DFT results

Formula  Space group  Method  Remark  Alloy formation enthalpy from the Fm-3m parent compounds SnSe and GeSe [meV atom⁻¹]
ordered Sn0.75Ge0.25Se  Pm-3m  HSE  doubtful: it includes the strain energy of another functional's geometry  -1.446